Within PBEsol ΔSCF on r2SCAN+rVV10 geometries, a surface W atom (bonded to 10 W, and to Al of the adsorbate; level with the adsorbate-free surface's top heavy atom; one of 2 alike) beside the adsorbed product of the step AlMe2(OiPr) → AlMe(OiPr)* + Me* on pristine W(110) (coverage 0.88 per nm²) (remark: its lab check passed, but had no case like this; the product may have lower forms) is found to have a binding energy of the W 4f7/2 photoemission line (zero at the Fermi level, calibrated using one measured line) of 30.99 eV and a W 4f7/2 binding energy shift relative to the substrate peak of -0.40 eV.